Computed values

compound; symmetry; theory; computed band gap [eV]
GeCl4; P21/c; HSE06; 5.62
tetragonal LaCuAsO; P4/nmm; HSE06; 0.00